| Formula | Space group | Method | Result |
|---|---|---|---|
| Ti$_{2}$V$_{2}$Ru | R-3m | SCAN+rVV10 | density of states within about 0.2 eV of the Fermi energy 1.136 states/eV per atom |
| Mg$_{3}$Rh$_{2}$Au | Cmmm | r2SCAN | density of states within about 0.2 eV of the Fermi energy 0.233 states/eV per atom; polarization-averaged intraband plasma energy 5.015 eV; directionally averaged resistivity–mean free path product 17.01 10⁻¹⁶ Ω m² |
| hafnium lead carbide MAX phase | - | HSE06 | density of states within about 0.2 eV of the Fermi energy 0.319 states/eV per atom |
| HfTiSb | P4/nmm | OFR2 | density of states within about 0.2 eV of the Fermi energy 0.613 states/eV per atom |